vdW-DF2 run on Ga₃BNSb₃ [Amm2, #38] finished: ΔHf = 0.15 eV/atom
DFT-PBEsol run on GaAl₅As₅Sb [P3m1, #156] finished: ΔHf = -0.35 eV/atom